Calculated properties

r2SCAN ΔSCF gives an O atom (of a hydroxyl; neighbours Zn at 2.03 Å (which has 4 O), Zn at 2.05 Å (4 O), In at 2.47 Å (6 O); H at 0.968 Å; 0.97 Å from the defect) at interstitial H (charge +1; as a hydroxyl; nearest metals Zn at 2.5 Å, Zn at 2.5 Å, In at 2.8 Å, Zn at 3.4 Å and In at 3.5 Å) in amorphous InGaZnO4 of low density (5.53 g/cm³) (remark: a learned potential made the glass; without the cell's charged background, about 0.2 eV higher per unit of positive charge) a core-level O 1s binding-energy shift (relative to its element's mean in the defect-free film) of 1.70 eV.